Simulation summary

Crystal	Case	Functional	Remark	Quadrupole coupling C_Q of ⁷¹Ga [MHz]	Field-gradient asymmetry η
low-density a-InGaZnO4 model with ρ = 4.75 g·cm⁻³	Ga atom (bonded to 4 O; 3.88 Å from the defect) at an O vacancy (charge +2; the missing O was bonded to 1 Ga and 2 Zn; nearest metals Ga at 2.5 Å, Zn at 2.8 Å, Zn at 2.9 Å, In at 3.0 Å and Ga at 3.7 Å)	r2SCAN	such values missed their lab check; a learned potential made the glass; the sign means little, as η is near 1	-9.3	0.95